Q: What does MVS give for rhombohedral SrCaS₂O₈ [R3̄] ([0001] axis strained uniaxially by +0.8%)?
A: The mean electron effective mass is 0.50 electron masses.

Q: What does r2SCAN give for rhombohedral IGZO (InGaZnO₄) [R3m]?
A: The mean electron effective mass is 0.22 electron masses.
As measured, InGaZnO4 (amorphous) has an electron mass of 0.34 m_e.

Task: estimate the r2SCAN result for hexagonal TlYbSe₂ [P6₃/mmc].
Answer: mean electron effective mass 0.36 electron masses

Task: estimate the r2SCAN result for orthorhombic strontium indate (SrIn₂O₄) [Ama2].
Answer: mean electron effective mass 0.33 electron masses

Task: estimate the SCAN result for tetragonal Ag₂MgSiO₄ [I4̄] (pressurized to 6 GPa).
Answer: mean electron effective mass 0.39 electron masses

Task: estimate the PBEsol result for orthorhombic MgZnS₂ [Pmc2₁] ([010] axis strained uniaxially by -3.6%).
Answer: mean electron effective mass 0.22 electron masses

Q: What does r2SCAN+rVV10 give for orthorhombic AlBN₂ [Pmm2] (pressurized to 8 GPa)?
A: The mean electron effective mass is 0.58 electron masses.

Q: What does rVV10 give for orthorhombic C₂Cl₄N₃P [Cmcm] (pressurized to 1.5 GPa) (remark: doubtful)?
A: The mean electron effective mass is 2.86 electron masses.

Q: What does HLE17 give for rhombohedral ZrTeHI [R3m]?
A: The mean electron effective mass is 0.92 electron masses.

Q: What does HSE06+D3 give for C6HBr2N3O6 [C2] (remark: doubtful)?
A: The mean electron effective mass is 4.01 electron masses.

Q: What does r2SCAN give for orthorhombic scandium(III) sulfide (Sc₂S₃) [Fddd] ([001] axis strained uniaxially by +0.8%) (remark: doubtful)?
A: The mean electron effective mass is 0.49 electron masses.

Task: estimate the PBEsol result for zircon-type hafnium silicate ([110] axis strained uniaxially by -1.5%) (remark: doubtful).
Answer: mean electron effective mass 1.46 electron masses